{"compound": "Cs2ScCl5", "space_group": "P4/mmm, no. 123", "method": "PBEsol", "B_0 [GPa]": 12}
{"compound": "BeSiSb2", "space_group": "Amm2, no. 38", "method": "SevenNet-l3i5 (machine-learned potential)", "B_0 [GPa]": 61}
{"compound": "UIrSi2", "space_group": "Immm", "method": "PET-OMat-S (machine-learned potential)", "B_0 [GPa]": 150}
{"compound": "Fe3Pt", "space_group": "Immm, no. 71", "method": "EAM (force field)", "B_0 [GPa]": 247}
{"compound": "ordered W0.5Mo0.5Ni", "space_group": "P4/mmm, no. 123", "method": "SevenNet-l3i5 (machine-learned potential)", "B_0 [GPa]": 256}
{"compound": "Ca2Sc3Se6", "space_group": "C2/m", "method": "r2SCAN", "B_0 [GPa]": 56}
{"compound": "Z-phase TaCrN", "space_group": "P4/nmm, no. 129", "method": "PET-OMat-S (machine-learned potential)", "B_0 [GPa]": 303}
{"compound": "ZnY2SiN4", "space_group": "I-42m, no. 121", "system": "on the lattice of ZnY2GeN4", "method": "PBEsol", "B_0 [GPa]": 109}
{"compound": "Pd5Co2Sn", "space_group": "I4/mmm, no. 139", "method": "MACE-MPA-0 (machine-learned potential)", "B_0 [GPa]": 154}
{"compound": "PtZn7Ni", "space_group": "Fmm2, no. 42", "system": "on the lattice of PtZn7Ag", "method": "r2SCAN", "B_0 [GPa]": 85}
{"compound": "Ir3GaC", "space_group": "Pm-3m, no. 221", "method": "MACE-MPA-0 (machine-learned potential)", "B_0 [GPa]": 225}
{"compound": "Ti4InSiC2", "space_group": "P-6m2, no. 187", "method": "PET-OMAD-S (machine-learned potential)", "B_0 [GPa]": 143}